Simulation summary

crystal; system; theory; remark; initial-state ΔBE(O 1s) vs. the O mean in the defect-free film [eV]; initial-state chemical shift of the O 1s XPS binding energy from the same atom's defect-free value [eV]
InGaZnO4 (amorphous, low density, 4.75 g/cm³); "O atom (bonded to 3 In and 1 Ga; 3.29 Å from the defect) at an O vacancy (charge +2; the missing O was bonded to 1 In, 1 Ga and 1 Zn; nearest metals Zn at 2.3 Å, In at 3.3 Å, Ga at 3.3 Å and In at 3.6 Å)"; r²SCAN; "not checked against measurements; a learned potential made the glass; without the cell's charged background, about 0.2 eV higher per unit of positive charge; with the core hole its sign may differ"; -0.21; 0.09